Computed values

crystal; case; method; remark; ¹¹⁵In NMR quadrupolar coupling parameter C_Q [MHz]; asymmetry η_Q of the quadrupole coupling tensor
amorphous InGaZnO4 (a-InGaZnO4); "In atom (bonded to 5 O; 3.41 Å from the defect) at interstitial H (charge -1; as a hydroxyl; nearest metals Ga at 2.5 Å, In at 2.6 Å, Zn at 2.8 Å, Zn at 2.9 Å and In at 3.1 Å)"; DFT-r2SCAN; "such values missed their lab check, which had only other elements; a learned potential made the glass; it may ionize in a larger cell; metals trap two of the electrons, and in HSE06 such forms are almost never as stable as charge +1; the sign means little, as η is near 1"; -163; 0.90